According to rVV10, a 2D form of Sn3S4Se2 (R3, #146) (2-layer stack) has a cleavage energy of 0.38 J/m².
According to r2SCAN+D3(BJ), a sheet of HfZrTi2S8 (C2/m) (1 layer) has a cleavage energy of 0.38 J/m².
At the rev-vdW-DF2 level, a 2D form of tungsten molybdenum sulfide (WMoS4) (Cm, #8) (1 layer thick) shows a cleavage energy of 0.38 J/m².
According to MACE-MPA-0+D3(BJ) (machine-learned potential), a 2D form of magnesium aluminum selenide (MgAl2Se4) (R-3m, #166) (1 layer thick) has a cleavage energy of 0.30 J/m².
According to r2SCAN+rVV10, a 2D form of Ge2SeTe (Pmc21, #26) (1 layer thick) has a cleavage energy of 0.43 J/m².
According to rVV10, a 2D form of CuGeO3 (copper metagermanate) (C2/m, #12) (1 layer thick) (remark: not the ground state) has a cleavage energy of 0.49 J/m².
At the r2SCAN+rVV10 level, a 2D form of tungsten molybdenum sulfide (W2Mo3S10) (Cm, #8) (1 layer thick) shows a cleavage energy of 0.36 J/m².
According to PET-MAD-S 1.6+D3(BJ) (machine-learned potential), a sheet of Ag2TeCl6 (R-3) (2 layers) has a cleavage energy of 0.19 J/m².
According to r2SCAN+rVV10, a 2D form of gamma-palladium dichloride (2-layer stack) has a cleavage energy of 0.30 J/m².
At the HSE06+D3 level, a 2D form of CuAlTe2 (copper aluminum telluride) (Pm, #6) (1 layer thick) (remark: doubtful) shows a cleavage energy of 0.23 J/m².
At the r2SCAN+D3(BJ) level, a 2D form of hafnium bismuth telluride (HfBiTe) (R-3m, #166) (1 layer thick) shows a cleavage energy of 0.42 J/m².
According to rVV10, a 2D form of tantalum tin sulfide (TaSnS4) (P21/m, #11) (2-layer stack) has a cleavage energy of 0.42 J/m².
According to rVV10, a 2D form of manganese vanadium sulfide (MnV2S6) (C2/m, #12) (1 layer thick) (remark: doubtful) has a cleavage energy of 0.45 J/m².
According to r2SCAN+rVV10, a 2D form of PdNb2S2Se4 (C2/m, #12) (2-layer stack) has a cleavage energy of 0.40 J/m².
According to PET-OMAD-S+D3(BJ) (machine-learned potential), a 2D form of HfTeSe4 (P2/m, #10) (2-layer stack) has a cleavage energy of 0.65 J/m².
At the rVV10 level, a sheet of TiS3 (Cmcm) (1 layer) shows a cleavage energy of 0.38 J/m².
At the HSE06+D3 level, a sheet of Sb3AsSe6 (P21/m) (2 layers) shows a cleavage energy of 0.37 J/m².
At the rVV10 level, a sheet of Y2OBr2 (C2/m) (2 layers) shows a cleavage energy of 0.29 J/m².
According to PET-MAD-S 1.6+D3(BJ) (machine-learned potential), a 2D form of SnPtS2Se2 (Cm, #8) (2-layer stack) has a cleavage energy of 0.36 J/m².
At the r2SCAN+D3(BJ) level, a 2D form of Hf2SnSe5Te (Cm, #8) (2-layer stack) shows a cleavage energy of 0.32 J/m².
At the rVV10 level, a sheet of InGaSSe (P3m1) (1 layer) shows a cleavage energy of 0.33 J/m².
According to r2SCAN+rVV10, a sheet of CoTeI (P21/m) (2 layers) has a cleavage energy of 0.29 J/m².
According to rVV10, a 2D form of In4Se3S (Pm, #6) (2-layer stack) has a cleavage energy of 0.35 J/m².
At the r2SCAN+rVV10 level, a 2D form of h-boron nitride (3-layer stack) shows a cleavage energy of 0.41 J/m².
At the rVV10 level, a 2D form of cobalt nickel telluride (Co2NiTe6) (P-31m, #162) (1 layer thick) shows a cleavage energy of 0.72 J/m².
According to r2SCAN+D3(BJ), a 2D form of Te2Se (P63mc, #186) (4-layer stack) has a cleavage energy of 0.42 J/m².
According to r2SCAN+D3(BJ), a 2D form of gallium selenide (GaSe2) (P-1, #2) (4-layer stack) has a cleavage energy of 0.32 J/m².
At the r2SCAN+D3(BJ)-ATM+SOC level, a sheet of In2SeS (P63mc) (1 layer) shows a cleavage energy of 0.22 J/m².
According to r2SCAN+D3(BJ), a 2D form of Sb3Se4 (C2/m, #12) (2-layer stack) (remark: doubtful: two programs disagree under rev-vdW-DF2) has a cleavage energy of 0.24 J/m².
According to PET-OMat-S+D3(BJ) (machine-learned potential), a sheet of InSbS (C2/m) (1 layer) has a cleavage energy of 0.39 J/m².
At the MACE-MPA-0+D3(BJ) (machine-learned potential) level, a sheet of SbS2 (C2/m) (1 layer) shows a cleavage energy of 0.52 J/m².
According to HSE06+D3, a 2D form of Mg2Al2Se3Te2 (P-3m1, #164) (1 layer thick) has a cleavage energy of 0.18 J/m².